DFT results

| compound | system | method | remark | quadrupole coupling eQVzz/h of ⁹¹Zr [MHz] | field-gradient asymmetry η |
|---|---|---|---|---|---|
| monoclinic ZrO₂ | H interstitial next to a H interstitial (Hᵢ–Hᵢ), charge -1, spin 1/2, about C1 symmetry, nucleus: Zr with 7 O at 2.06 to 2.28 Å, 3.32 Å from the atom with the most spin | HSE | not checked against measurements; this charge is never the stable one | -21.8 | 0.03 |